Calculated properties

reaction Zn(C2H5)(hfac)* → Zn(hfac)* + C2H5* on Rh(111), hfac: hexafluoroacetylacetonate by rev-vdW-DF2 → Zn–C distance in the transition state, breaking bond 2.62 Å, TS imaginary mode frequency with a frozen slab (absolute value) 83 cm⁻¹, net Bader charge of the adsorbate at the transition state -0.39 e, zero-point energy contribution to the forward activation barrier -0.03 eV
the reaction Zn(C2H5)(hfac)* → Zn(hfac)* + C2H5* on Cu(111), hfac: hexafluoroacetylacetonate by rev-vdW-DF2 → Zn–C distance in the transition state, breaking bond 2.70 Å, TS imaginary mode frequency with a frozen slab (absolute value) 70 cm⁻¹, net Bader charge of the adsorbate at the transition state -0.17 e, zero-point energy contribution to the forward activation barrier 0.00 eV
breakdown of Zn(C2H5)F already adsorbed on molybdenum (110) into ZnF* and C2H5* by rev-vdW-DF2 → Zn–C distance in the transition state, breaking bond 2.55 Å, TS imaginary mode frequency with a frozen slab (absolute value) 110 cm⁻¹, net Bader charge of the adsorbate at the transition state -0.91 e, zero-point energy contribution to the forward activation barrier -0.01 eV